Computed values

indium gallium phosphide InGa4P5 (R3m, no. 160), (11-20) surface plane, t_film = 7.8 Å / LDA / E_vac − E_VBM: 5.49 eV